Computed values

With r²SCAN+rVV10, we obtain for a cluster of 4 Pt atoms on the bare monoclinic HfO<sub>2</sub>(-111) surface (most stable configuration found, no reaction with the surface) (remark: this method missed its lab check) a formation energy per atom with respect to bulk metal of 1.69 eV, an energy released per atom on forming the adsorbed cluster from free gas-phase atoms (positive if exothermic) of 4.42 eV and a fragmentation energy, N → 2 + 2 atoms, both fragments adsorbed of 2.16 eV. Calculations on interstitial Zr in monoclinic ZrO2 in P21/c (charge +3, spin 1/2, about C1 symmetry, nucleus: Zr with 7 O at 2.03 to 2.38 Å and 1 Zr at 2.57 Å, part of the defect and with the most spin) with r²SCAN on HSE06 geometries (remark: hardly checked against measurements for such a metal; the orbital term is left out, and may be large; the isotropic part lacks core polarization; in a test radical the isotropic part was over 25% off the all-electron value) yield an anisotropic component (A∥ − A<sub>iso</sub>)/2 of the ⁹¹Zr hyperfine tensor of -17.1 MHz. Calculations on the gas-phase reaction LaCp2(CF3) → LaCp2 + CF3 with a collision-limit estimate on r²SCAN-D4//PBE0-D3(BJ) (remark: not checked against measurements) yield a log10 of the upper-bound first-order rate constant (s⁻¹) in the high-pressure limit at 200 °C of -16.8, a log10 of the upper-bound first-order rate constant (s⁻¹) in the high-pressure limit at 300 °C of -10.7 and a log10 of the upper-bound first-order rate constant (s⁻¹) in the high-pressure limit at 400 °C of -6.5. Calculations on the reaction W(OH)* → W* + OH* on W(110) with r²SCAN+rVV10//rev-vdW-DF2 (remark: the same calculation in rev-vdW-DF2 missed its lab check) yield an activation energy from the adsorbed reactant of 0.98 eV. With r²SCAN-D4//ωB97X-D3(BJ), we obtain for the gas-phase reaction HfCpCl3 + Si(OH)2(OSiH3)2 → Hf(OSi(OH)(OSiH3)2)Cl3 + CpH (second reactant: a molecular model of a geminal silanol; surface modeled: silica) (remark: not checked against measurements; the new group bends back onto the metal, which a surface may not allow) a heat of reaction ΔH at 298 K of -1.5 kJ mol⁻¹. With scalar-relativistic PBE0, we obtain for a two-atom system of uncharged I and W in free space (ΔE = E<sub>pair</sub> − ΣE_atom, lowest electronic state identified) (remark: not checked against measurements; lacks spin-orbit coupling, which matters here) an interatomic potential at 2 Å of 2.000 eV, an interatomic potential at 2.2 Å of -1.423 eV and an interatomic potential at 2.4 Å of -2.756 eV. Calculations on the recoil ejection of Si from the surface of (111) face of silicon with one hydrogen atom bonded to each outermost atom (kick along the outward normal to the Si atom, which has 4 Si-Si bonds to the surface and lies 2.26 Å below the highest atom, 1.15 nm² cell at 0 K, one trajectory after a recoil of 13.28 eV) with r²SCAN molecular dynamics yield a m(Si) within the atomic spheres at t = 5.74 fs of 0.00 μ_B, a m(Si) within the atomic spheres at t = 11.88 fs of 0.00 μ_B, a m(Si) within the atomic spheres at t = 17.35 fs of 0.20 μ_B, a m(Si) within the atomic spheres at t = 24.35 fs of 0.19 μ_B, a m(Si) within the atomic spheres at t = 30.72 fs of 0.02 μ_B and a m(Si) within the atomic spheres at t = 39.22 fs of 0.00 μ_B. With PBEsol, we obtain for an isolated [110] wire in vacuum, 1.31 nm in diameter, of CoAl (cobalt monoaluminide) in No. 221 (48-atom Al<sub>24</sub>Co<sub>24</sub> repeat unit) a max. site magnetic moment of 1.24 μ_B, a minimum local magnetic moment (negative if antiparallel to the largest) of -0.07 μ_B and a signed sum of atomic magnetic moments in the 48-atom cell of 7.62 μ_B. Calculations on one H substituting for O in amorphous In-Ga-Zn oxide (In:Ga:Zn = 10:1:1) (E<sub>F</sub> at the conduction band edge, referenced to half the total energies of O<sub>2</sub> and H<sub>2</sub>) with r2SCAN (remark: a learned potential made the glass; not checked against measurements; some of its traps are shallow in r2SCAN, and may ionise in a larger cell) yield a standard deviation of the formation energy over sites, charge state -1 of 0.73 eV. With scalar-relativistic r²SCAN, we obtain for a two-atom system of uncharged Ar and Pd in free space (lowest state found, a positive value means Pd is the positive end of the dipole) a dipole at 2 Å internuclear separation of 0.18 D, a dipole at 2.2 Å internuclear separation of -0.13 D and a dipole at 2.4 Å internuclear separation of -0.29 D. With LAK + Boltzmann transport with a constant mean free path, we obtain for antiperovskite Sc<sub>3</sub>InC (r2SCAN-relaxed structure) (remark: the same calculation in r2SCAN missed its lab check; its Fermi surface is small, so slight doping could change this greatly) an ordinary R<sub>H</sub> at 295 K (low-field limit, negative if electron-like) of -124 ×10⁻¹⁰ m³/C. Calculations on the band of the symmetric C-H stretch of CH3 bonded to Si (3 modes per cell) at the reacting site after the step N-H* + SiMe3(NMe2) → N-SiMe3* + HNMe2 on (101)-oriented alpha-cristobalite SiO<sub>2</sub> with 4.9 surface NH<sub>2</sub> sites per nm² (simulation cell of 1.6 nm²) with rev-vdW-DF2 (remark: not checked against measurements; one of several forms of this termination; the product may have lower forms) yield a per-cell infrared absorption intensity for light polarized normal to the surface of 7.6 km/mol.